First-principles data

| Formula | Space group | System | Functional | Remark | Result |
|---|---|---|---|---|---|
| HgCd₄S₂Te₃ | R3m | - | optB86b-vdW | - | calculated band gap 0.00 eV |
| scheelite-type calcium molybdate | I4₁/a | +2% biaxial strain in the (001) plane, other dimensions held | DFT (PBEsol) | - | energy relative to the unstrained cell 6.071 meV/atom; mean in-plane stress, positive in tension 3.567 GPa |
| CsWBr₆ (cesium hexabromotungstate(V)) | R3̄m | +4.5% biaxial strain in the (0001) plane, other dimensions held | DFT (r2SCAN) | - | density of states within about 0.2 eV of the Fermi level 1.472 states/eV per atom; energy relative to the unstrained cell 8.356 meV/atom; mean in-plane stress, positive in tension 0.631 GPa |
| ZrSnS₄ | I4̄ | - | DFT (r2SCAN) | without LO-TO splitting | top optical phonon 381 cm-1 |
| La₃NOSeS | Cm | - | SevenNet-0 (machine-learned potential) | - | shear modulus (Hill average) 25.42 GPa; Young's modulus (Hill average) 64.06 GPa; highest zone-centre vibration of the computed cell 469.2 cm⁻¹; energy of mixing from La3NOS2 and La3NOSe2 in the C2/m structure 4.149 meV/atom; Poisson's ratio (Hill average) 0.260; longitudinal speed of sound in a polycrystal 3.734 km/s |
| BeZnS₂ | Pmc2₁ | - | hybrid DFT (HSE06) | - | calculated smallest direct gap 4.482 eV; hole mass (harmonic mean over directions) 0.581 m_e |
| In₂Te₂BrI | Cm | - | rVV10 | - | volume 37.6 Å³/atom |
| Be₂Si₂PAs₃ | C2 | - | PET-OMat-S (machine-learned potential) | - | volume 18.7 Å³/atom |
| brownmillerite Sr₂In₂O₅ | - | -1.2% biaxial strain in the (100) plane | hybrid DFT (HSE06) | - | calculated smallest direct gap 2.274 eV |
| SrCoO₆Br | P312 | - | DFT (r2SCAN) | - | volume 12.4 Å³/atom |
| MgHg3ZnTe5 | R3m | - | HISS | - | calculated band gap 0.91 eV |
| BaTiF₆ (barium hexafluorotitanate) | R3̄m | +1.2% uniaxial strain along [11-20] | B3PW91 | - | calculated smallest direct gap 6.972 eV |